According to ωB97X-D3(BJ), the ligand-exchange pathway from RuF5 + Al(C2H5)3 to Ru(C2H5)F4 + Al(C2H5)2F in the gas phase has a length of the new ruthenium–carbon bond in the first reaction product of 2.05 angstrom, a Ru-C Mayer BO (bond formed, product 1) of 0.97, a Hirshfeld charge of Ru in the first product of 0.87 e, a r(Al–F) for the bond formed in the second product of 1.67 angstrom, a Mayer bond order of the new Al-F bond in the second product of 1.06 and a q(Al) (Hirshfeld, second product) of 0.63 e.